When HCOOH adsorbed on Rh(211) precovered with 1.7 (MeCp) per nm² (1.78 nm² cell) is calculated with RPBE//rev-vdW-DF2 (remark: the same calculation in rev-vdW-DF2 missed its lab check on clean surfaces; the layer has a lower arrangement that the search missed), the adsorbate binding energy (negative = attractive) is -0.28 eV.